First-principles data

With rev-vdW-DF2, we obtain for PbGeSe3 (space group P2/m, no. 10) a calculated band gap of 0.00 eV. Calculations on the (11-20) surface of MgB (space group R-3m) (6.2 Å film) with DFT (PBEsol) yield a work function of 4.11 eV. With DFT (PBEsol), we obtain for Ga_Au^{0} in Ca3Au2Ga7 (space group C2/m, no. 12) (relative to the pure elements, supercell of 36 atoms) a formation energy of 0.58 eV. With DFT (PBEsol), we obtain for Co substituting for Si in Pd3Ni3GeSi2 (space group P31m) (1 in 6) a lattice constant a of 6.130 Å, a lattice constant c of 3.495 Å, a mean distance from the doped site to its 9 nearest neighbours of 2.518 Å and a change in volume per atom of 0.190 %.